Calculated properties

formula, symmetry, case, functional, result
Pb1 Se1, -, "2D sheet, -1.2% equibiaxial in-plane strain", HSEsol, ionization potential (IP) 4.81 eV
trigonal Al1 Cu4 Ga3 O8, "P-3m1, No. 164", -, PBEsol, CBM effective mass 0.55 m0
rhombohedral Ge3 Ru4 Si1, "R3, No. 146", -1.5% isotropic strain within the (0001) plane, PBEsol, total energy per atom referenced to zero strain 8.753 meV/atom; direction-averaged in-plane stress σip (positive for tension) -6.545 GPa
tetragonal Bi2 Mg1 Pb1, "P4/mmm, No. 123", -, PBE, "near-Fermi-level density of states (DOS, window half-width ≈ 0.2 eV) 0.496 states/eV per atom; mean magnitude of the group velocity on the Fermi surface 9.482 10⁵ m/s"